Q: What does r²SCAN give for a Zn atom (neighbours O at 1.97, 1.97, 1.99 and 1.99 Å; nearest metal Zn at 2.84 Å; 4.66 Å from the defect) at an O vacancy holding one H (charge 0; as H on metal; the missing O was bonded to 1 In, 1 Ga and 2 Zn; nearest metals Ga at 2.0 Å, Zn at 2.2 Å, In at 2.3 Å, Zn at 2.4 Å and In at 3.5 Å) in InGaZnO4 with an amorphous structure (remark: not checked against measurements; a learned potential made the glass; it may ionize in a larger cell; the isotropic part lacks core polarization; this form is never the stable one in HSE06)?
A: The ⁶⁷Zn isotropic hyperfine parameter A_iso is 28.5 MHz, the ⁶⁷Zn hyperfine coupling Axx (smallest-magnitude principal value) is 27.8 MHz, the intermediate-magnitude ⁶⁷Zn A-tensor principal component is 27.9 MHz and the ⁶⁷Zn HFC tensor principal value of greatest magnitude is 29.9 MHz.

Task: estimate the optB86b-vdW result for a bilayer of MoSiGeN4 (N-Si-N-Mo-N-Ge-N from the bottom) sliding from AbBcBbA BcCaCcB to AbBcBbA CaAbAaC stacking (sites lettered from the bottom, anions in capitals) (remark: not checked against measurements; this method probably binds layers somewhat too strongly).
Answer: interlayer binding energy (in AbBcBbA CaAbAaC stacking) 26.56 meV/Å², sliding barrier (out of AbBcBbA CaAbAaC stacking) 16.06 meV per unit cell, sliding barrier per area (out of AbBcBbA CaAbAaC stacking) 2.127 meV/Å² and sliding barrier (out of AbBcBbA BcCaCcB stacking) 10.44 meV per unit cell

Task: estimate the ωB97M-V/SMD//B3LYP-D4 result for Si-N bond scission by aqueous H3PO4 in Si(NH2)3-NH2 (a model cluster for Si3N4) (4 further explicit waters, etchant at 1 mol/L, associative path) (remark: this method missed its lab check).
Answer: ΔG(TS4) vs. separated reactants (Si-O formation, 25 °C) -31.1 kJ/mol, ΔG of adduct intermediate IM4 with respect to the separate reactants at 25 °C -100.1 kJ/mol, free energy ΔG at 25 °C of transition state 5 (transfer of hydrogen) relative to the free reactants -78.5 kJ/mol, ΔG of the fifth intermediate (adduct) vs. separated reactants at 25 °C -126.0 kJ/mol, Gibbs energy ΔG of transition state 6 (silicon–nitrogen bond cleavage) at 25 °C referenced to the reactants at infinite separation -76.4 kJ/mol and Gibbs free energy of the product complex relative to the separated reactants at 25 °C -134.4 kJ/mol

Task: estimate the rev-vdW-DF2 result for the CH3CHNCH3* → CH3CNCH3* + H* step on the (101) face of Al/Cu-terminated θ-CuAl2.
Answer: C-H bond length in the transition state (breaking bond) 1.54 Å, imaginary frequency of the transition state (magnitude, rigid slab) 465 cm-1, net adsorbate charge at the transition state from Bader analysis -1.21 e and ΔZPE‡ (forward) -0.19 eV

Task: estimate the HSE06 on r2SCAN geometries result for a Ga atom (bonded to 5 O; 3.68 Å from the defect) at an O vacancy (charge 0; the missing O was bonded to 2 In and 1 Ga; nearest metals In at 1.5 Å, In at 1.8 Å, Ga at 2.2 Å, In at 3.6 Å and Ga at 3.7 Å) in In-Ga-Zn oxide (amorphous, 3:2:1 metal atomic ratio) (remark: such values missed their lab check; a learned potential made the glass; the structure isn't a minimum in HSE06).
Answer: C_Q (e²qQ/h) of ⁷¹Ga 18.3 MHz

Q: What does r²SCAN give for an O atom (bonded to 2 In and 2 Zn; 3.38 Å from the defect) at an O vacancy with one H 2.5 Å away (charge -1; as H on metal; the missing O was bonded to 1 In and 3 Zn; the metals nearest to the vacant site are In at 1.6 Å, Zn at 1.8 Å, Zn at 1.8 Å, Zn at 2.1 Å and In at 3.4 Å) in amorphous InZnO_x (In/Zn = 1/2) (remark: not checked against measurements; a learned potential made the glass; it may ionize in a larger cell; metals trap two of the electrons, and in HSE06 such forms are almost never as stable as charge +1; without the cell's charged background, about 0.2 eV higher per unit of positive charge; with the core hole its sign may differ)?
A: The O 1s binding energy shift in the initial-state approximation, relative to the O mean in the pristine film is 0.28 eV and the initial-state ΔBE(O 1s) vs. the same atom without the defect is -0.10 eV.

Q: What does PBEsol on HSE06 geometries give for vanadium replacing Zr in baddeleyite (zirconia) (charge -1, spin 1, about C1 symmetry, nucleus: O with 1 V at 2.02 Å and 2 Zr at 2.03 to 2.13 Å, 2.02 Å from the atom with the most spin)?
A: The Fermi contact hyperfine coupling a_iso of ¹⁷O is 2.05 MHz, the ¹⁷O anisotropic HFCC A_aniso (A∥ = A_iso + 2A_aniso) is -1.23 MHz, the e²qQ/h for ¹⁷O is -1.23 MHz and the site spin magnetisation (Voronoi-cell integration) is 0.014 electrons.

Task: estimate the HSE06 on r2SCAN geometries result for a Zn atom (bonded to 4 O at 1.88 to 2.11 Å) in amorphous In-Zn oxide (In:Zn = 1:5) (defect-free, quenched sample 3) (remark: such values missed their lab check; a learned potential made the glass).
Answer: ⁶⁷Zn quadrupole coupling constant (C_Q) -27.2 MHz

Task: estimate the RPBE//rev-vdW-DF2 result for dissociation of adsorbed Ru(acac)2(CO)2 into Ru(acac)(CO)2* and acac* on ruthenium(10-15) bearing a CH3 precoverage of 4.1 nm⁻² (1.69 nm² cell, acac: acetylacetonate) (remark: DFT didn't follow the whole path; the reactant is unbound in this method, so this means little).
Answer: Ea from the adsorbed reactant 1.24 eV

Q: What does r2SCAN+rVV10 give for initially unpassivated silver (111) surface with fluorine adsorbed to an areal density of 1.2 atoms/nm² (0.86 nm² cell)?
A: The average Bader charge, before surface modification, on surface Ag atoms that receive 1 added F is -0.02 e, the mean atoms-in-molecules (AIM) Bader charge after the modification for surface Ag having 1 added F in its coordination shell is 0.17 e, the mean interatomic distance, prior to modification, along the Ag–Ag back bonds that stay intact, for surface Ag binding 1 added F is 2.881 Å and the average length of the unbroken Ag–Ag back bonds after surface modification, for surface Ag atoms with 1 added F attached is 2.908 Å.

Task: estimate the rev-vdW-DF2 result for an ordered monolayer of the amine C4H11N (R-NH2 → RNH2*, R = butyl) on uncoated RuO2(110) substrate (3.4 molecules per nm², 2 per cell) (remark: this kind of calculation missed its lab check; r2SCAN+rVV10's magnetism here may be an artefact; such tilts were far too large; without spin, though the layer may be magnetic).
Answer: mean polar angle of the tail axes w.r.t. the surface normal 52.5 deg

Task: estimate the HSE06 on r2SCAN geometries result for an O atom (bonded to 2 Ga and 1 Zn at 1.83 to 1.95 Å) in amorphous GaZnO_x (Ga/Zn = 1/5) (defect-free, quenched sample 3) (remark: such values missed their lab check; a learned potential made the glass).
Answer: ¹⁷O NMR quadrupolar coupling parameter C_Q 4.43 MHz

Task: estimate the HSE06 on r2SCAN geometries result for an O atom (neighbours In at 2.06 Å (which has 5 O), In at 2.17 Å (6 O), In at 2.20 Å (4 O); 2.69 Å from the defect) at an O vacancy with one H 2.8 Å away (charge -1; as H on metal; the missing O was bonded to 4 In; the metals nearest to the vacant site are In at 1.8 Å, In at 2.1 Å, In at 2.1 Å, In at 2.6 Å and In at 3.7 Å) in In2O3 with an amorphous structure (remark: such values missed their lab check; a learned potential made the glass; it may ionize in a larger cell; metals trap two of the electrons, and in HSE06 such forms are almost never as stable as charge +1).
Answer: ¹⁷O NMR quadrupolar coupling parameter C_Q 3.85 MHz and asymmetry parameter η of the electric field gradient tensor 0.04

Q: What does HSE give for a F interstitial adjacent to vanadium replacing Si in 4H-silicon carbide (4H polytype, charge -1, spin 1/2, on the hexagonal site of Si, about Cs symmetry, nucleus: C with 3 Si at 1.83 to 1.90 Å and 1 V at 2.03 Å, 2.03 Å from the atom with the most spin, mean of 3 alike) (remark: a mean over unlike nuclei or directions)?
A: The A(¹³C) principal value (smallest in magnitude) is -17.1 MHz, the ¹³C hyperfine principal value A2 (intermediate in magnitude) is -19.2 MHz, the largest-magnitude principal value of the ¹³C hyperfine tensor is -23.4 MHz and the core spin-polarisation contribution to the ¹³C Fermi contact term is 4.89 MHz.

Q: What does PW6B95-D3(BJ)//ωB97X-D3(BJ) give for the prereaction complex for gas-phase formation of Si(CH3)(OH)3 and CH4 from Si(CH3)2(OH)2 and H2O by protonolysis (singlet) (remark: not checked against measurements)?
A: The H − H(separated reactants) at 298 K is -24.4 kJ/mol.

Task: estimate the PBEsol on HSE06 geometries result for Y_{Zr} in HZO (space group Pc, #7) (polar orthorhombic phase, Hf and Zr in alternate (001) planes, charge +1, spin 1, about C1 symmetry, nucleus: Hf with 7 O at 2.05 to 2.22 Å, 3.69 Å from the atom with the most spin) (remark: a lower, rearranged state exists).
Answer: site spin magnetisation (Voronoi-cell integration) -0.013 electrons

Q: What does HSE06-D3(BJ)//r2SCAN+rVV10 give for the reaction Ni(CO)4 → Ni(CO)3* + CO (neutral ligand's displacement) on hydroxylated m-HfO2(-111) (2.3 terminal OH nm⁻², 2.3 bridging OH nm⁻²) (1.31 nm² cell) (remark: not checked against measurements)?
A: The Ea (relative to the adsorbed state) is 1.09 eV, the transition-state energy relative to the separated reactants is 0.30 eV, the reverse barrier from the adsorbed products is 0.66 eV and the ΔE‡_overall, largest rise from any state to a subsequent one, desorption step included is 1.09 eV.

Task: estimate the LAK on r2SCAN geometries result for an O atom (bonded to 1 In and 2 Ga; 3.37 Å from the defect) at an O vacancy (charge +2; the missing O was bonded to 1 In and 2 Ga; nearest metals Ga at 2.5 Å, In at 2.7 Å, In at 3.4 Å, Ga at 3.6 Å and Ga at 3.7 Å) in amorphous InGaO_x (In/Ga = 1/5) (remark: such values missed their lab check; a learned potential made the glass; includes a lasting rearrangement of the glass).
Answer: ¹⁷O NMR quadrupolar coupling parameter C_Q 4.80 MHz

Task: estimate the RPBE on r2SCAN geometries result for the recoil ejection of H from the surface of pristine Si(100) in the p(2×2) buckled-dimer reconstruction after an uptake of 6.8 H atoms nm⁻² (kick along the outward normal to the H atom, which has 1 H-Si bond to the surface and is outermost, 1.18 nm² cell at 0 K) (remark: the same calculation in r2SCAN missed its lab check on differences between elements' cohesive energies).
Answer: unrelaxed removal energy of neutral H (all atoms fixed) 3.35 eV

Task: estimate the r2SCAN ΔSCF on HSE06+D3(BJ) geometries result for a Hf atom (bonded to 5 O at 2.07 to 2.17 Å and 1 Hf at 3.42 Å; 1.9 Å from the defect's centre; 5.0 Å into the amorphous HfO2 from the interface) at an O vacancy (charge 0; 3.2 Å into the amorphous HfO2 from the interface) in a stack of 1L WS2 covered by amorphous HfO2 (remark: atoms' shifts narrowly missed their lab check; one small model of the interface; the frozen core made Hf's shifts 21% too large in test molecules).
Answer: change in the same atom's Hf 4f binding energy on introducing the defect -0.46 eV

Task: estimate the rev-vdW-DF2 result for an ordered monolayer of the phosphonic acid C10H6F17O3P (R-PO(OH)2 → RPO3H* + H*, R = 1H,1H,2H,2H-perfluorodecyl, H* on a surface anion) on clean wurtzite ZnO(10-10) (1.99 molecules per nm², 1 per cell).
Answer: number of gauche torsions along the tails, Ng 0 per cell, avg. no. of bonds to substrate 2 per molecule and average length of the bonds between the molecule's oxygen and surface zinc 1.96 Å

Q: What does harmonic transition-state theory on optB88-vdW//rev-vdW-DF2 give for adsorbed CH3CH(CH3)CH3 → adsorbed CH3CH(CH2)CH3 + adsorbed H on η2-CuAl(001) with Al/Cu termination, lattice axes labelled so that b < c < a (remark: the same calculation in rev-vdW-DF2 missed its lab check on barriers)?
A: The log10(k1/s⁻¹), forward step, T = 200 °C is -2.1, the log10(k1/s⁻¹), forward step, T = 300 °C is 0.3, the log10(k1/s⁻¹), forward step, T = 400 °C is 2.1, the log₁₀(k_−1/s⁻¹), reverse step, per site with θ = 1 for each reacting adsorbate, T = 300 °C is -0.7 and the log10 of the reactive uptake coefficient per gas-surface collision at T = 300 °C is -10.9.

Q: What does ωB97M-V/SMD//B3LYP-D4 give for the intermediate in the aqueous cleavage of the Si-Si bond of SiH2F-SiH3 (a cluster model of silicon) by acid hydrolysis with H3O⁺ (3 further explicit waters, etchant at 1 mol/L, associative path; at this point: adduct)?
A: The Si(central)–Si(leaving) Wiberg index is 0.97, the charge of the central Si in Knizia's intrinsic atomic orbital scheme is 0.90 e, the charge of the departing Si atom in the intrinsic atomic orbital basis is 0.35 e and the Si-O Wiberg bond order (new bond) is 0.17.

Task: estimate the PBE0-D3(BJ) on r2SCAN+rVV10 geometries result for the reaction Zn-O + CH3OH → Zn-OCH3 + H-O of one molecule with one Zn-O bond in amorphous-phase Zn2SiO4 (at one 1.97 Å bond picked as typical, with the attacked Zn bonded to 4 O, and the leaving O to 1 Si and 2 Zn at angles of 117° and 130° to the bond) (remark: a learned potential made the glass; leaves out any barrier to the bond's final parting).
Answer: calculated Eg(Γ) at the transition state 4.25 eV

Task: estimate the HSE06 on r2SCAN geometries result for a Zn atom (bonded to 4 O; 3.90 Å from the defect) (the higher in coupling of 2 such) at an O vacancy (charge 0; the missing O was bonded to 1 Ga and 3 Zn; nearest metals Zn at 1.4 Å, Zn at 1.8 Å, Zn at 2.1 Å, Ga at 2.2 Å and Ga at 3.5 Å) in amorphous GaZnO_x (Ga/Zn = 1/1) (remark: such values missed their lab check; a learned potential made the glass).
Answer: ⁶⁷Zn quadrupole coupling constant (C_Q) 28.1 MHz

Task: estimate the r2SCAN+rVV10 result for SiMe3(NMe2) adsorbed on graphite(0001) (coverage 0.77 per nm², intact).
Answer: net charge of the adsorbed species by Bader partitioning 0.00 e and adsorption-induced work function change -0.08 eV

Task: estimate the r²SCAN result for Fe migration by the vacancy mechanism in Ti (space group P63/mmc) (on Ti's site, paired with a vacancy of Ti) (remark: this method missed its lab check on differences between solutes; a lower path may be missing).
Answer: activation energy of diffusion with equilibrium vacancies 3.05 eV and extrinsic diffusion activation energy (fixed vacancy concentration) 0.71 eV

Task: estimate the HSE result for oxygen vacancy with 2 incorporated hydrogen atoms near the interface of amorphous HfO2 on amorphous SiO2 (1.2 Å into the amorphous HfO2 from interface 1) (remark: one site in one model; not checked against measurements).
Answer: E_bind (>0 if bound) with respect to 2 separate H_i at 3.8 Å inside a-HfO2, EF at the a-HfO2 conduction-band minimum -1.21 eV

Task: estimate the G0W0@ωB97X-D3(BJ)//ωB97X-D3(BJ) result for gaseous RhCp(CNMe) (name: (cyclopentadienyl)(methyl isocyanide)rhodium) (remark: not checked against measurements; a ground state's spin is unsure).
Answer: binding energy of occupied level 13 counted down from the HOMO, degenerate levels counted once 12.9 eV, binding energy of occupied level 14 counted down from the HOMO, degenerate levels counted once 13.3 eV, binding energy of occupied level 15 counted down from the HOMO, degenerate levels counted once 14.1 eV, binding energy of occupied level 16 counted down from the HOMO, degenerate levels counted once 14.4 eV, binding energy of occupied level 17 counted down from the HOMO, degenerate levels counted once 16.4 eV and binding energy of occupied level 18 counted down from the HOMO, degenerate levels counted once 17.0 eV

Q: What does r²SCAN give for H_i near the SiO2/Si(001) interface at a biaxial strain of ε = −1.5% (1.4 Å into the amorphous SiO2 from interface 1, bonded to 1 Si at charge +1, bonded to 1 O at charge -1) (remark: one site in one model; its rebonding leaves an atom further out short of a bond; the H stays a proton, with its electrons on the stack's own atoms; the same calculation in HSE06 missed its lab check)?
A: The effective U for charge state 0 is -0.40 eV.

Task: estimate the RPBE + transition-state theory with a kT/h prefactor result for a Sb_2O≡Ga• centre near the interface of Al2O3 on Ga-terminated GaSb(001) (0.2 Å into the GaSb from interface 1, the upper cation-terminated (001) face of GaSb against Al2O3, total charge 0, reaction: Ga• + H2O → Ga-OH + H) (remark: one path at one site in one model; more than one step, with one saddle converged; the released atom ends up bonded, not free; the reactants have a lower arrangement; not checked against measurements).
Answer: log10 of the ZPE-corrected forward rate constant in s⁻¹ at 125 °C 9.7 and log10 of the ZPE-corrected forward rate constant in s⁻¹ at 400 °C 11.3

Q: What does LAK ΔSCF on r2SCAN geometries give for an O atom (of a hydroxyl; neighbours In at 2.19 Å (which has 5 O), In at 2.19 Å (6 O), In at 2.25 Å (5 O); H at 0.969 Å; 0.97 Å from the defect) at interstitial H (charge +1; as a hydroxyl; nearest metals In at 2.5 Å, In at 2.6 Å, In at 2.7 Å, Ga at 2.7 Å and Zn at 3.0 Å) in In-Ga-Zn oxide (amorphous, 5:1:6 metal atomic ratio) (remark: a learned potential made the glass; without the cell's charged background, about 0.2 eV higher per unit of positive charge)?
A: The oxygen 1s core-level binding energy minus its mean value in the film without defects is 2.26 eV.